{"compound": "wurtzite-derived Mg2SbN3", "method": "r2SCAN+D3(BJ)", "static dielectric constant": 9}
{"compound": "Na2LiNbS4", "space_group": "P-42m", "method": "r2SCAN", "static dielectric constant": 3}
{"compound": "ordered MgS0.6Se0.4", "space_group": "I-4m2", "method": "PBEsol", "static dielectric constant": 7}
{"compound": "KLuO2", "space_group": "P6_3/mmc", "method": "r2SCAN+D3(BJ)-ATM", "static dielectric constant": 13}
{"compound": "Li2NaInCl6", "space_group": "R3", "system": "lattice fixed to that of Li2AgInCl6", "method": "r2SCAN", "static dielectric constant": 8}
{"compound": "CaB2ZrS3O3", "space_group": "P1", "method": "r2SCAN", "static dielectric constant": 11}
{"compound": "NaAu2AlF6", "space_group": "R-3", "method": "PBEsol", "remark": "doubtful", "static dielectric constant": 11}
{"compound": "Mg2ZnCdS4", "space_group": "I-4", "method": "PBEsol", "static dielectric constant": 8}
{"compound": "Ag2AlBSe4", "space_group": "I-4", "method": "r2SCAN", "static dielectric constant": 9}
{"compound": "ZnTiIrGa", "space_group": "F-43m", "method": "PBEsol", "remark": "doubtful", "static dielectric constant": 53}
{"compound": "K2TlInO4", "space_group": "P2/m", "method": "r2SCAN+D3(BJ)-ATM", "static dielectric constant": 11}
{"compound": "Cs2AgAs", "space_group": "Cmcm", "system": "biaxially strained by +4.5% in the (001) plane, cell otherwise fixed", "method": "r2SCAN+D4", "remark": "doubtful", "static dielectric constant": 13}